First-principles data

Crystal & Symmetry & System & measured & Method & Remark & Magnetic moment [μB per atom] \\
\hline
Ni & Fm-3m & - & saturation moment per atom 0.6 μB (fcc) & PBE & - & 0.63 \\
Ti4NiBi2 & I4/mcm & - & - & PBE & - & 0.00 \\
Au2Mn & I4/mmm & under 10 GPa & Au2Mn (I4/mmm) at ambient pressure: saturation moment per atom 1.16 μB (in a saturating field, field-induced ferromagnetic state, above 20 kOe) & PBEsol & - & 1.32 \\
Co2Ir & P3m1 & - & - & PBE & - & 0.00 \\
IrRhCo2 & R-3m & - & - & PBEsol & doubtful & 0.86 \\
O3-NaTiS2 & R-3m & - & - & r²SCAN & - & 0.25 \\
AsFe2I & - & 2D form, +1% in-plane uniaxial strain perpendicular to the shortest lattice vector, other dimensions fixed & - & HSE06 & - & 1.64 \\
GdPtSn2 & P4/mmm & - & - & PBEsol & - & 1.75 \\
MnTi2SnO6 & R3 & - & - & r²SCAN & - & 0.50 \\
FeMn2Pd3 & Cmmm & shear strain of +5.4% between the [100] and [001] directions & - & LAK & - & 2.00 \\
FeMnPdPt & Pmmm & - & - & TPSS & not the ground state & 1.85 \\
AlCo3Cu4 & P3m1 & - & - & PBE & - & 0.60 \\
AuMn & Pm-3m & constrained to the MnZn lattice & - & LDA & - & 1.63 \\
MnFeGe2 & P21 & +1.6% uniaxial strain along [100], other dimensions held & - & PBE & - & 0.80 \\
CsFeS2 & Immm & -3% biaxial strain in the (001) plane & - & PBE & - & 0.00 \\
CaMnInF7 & C2/c & - & - & r²SCAN & - & 0.50 \\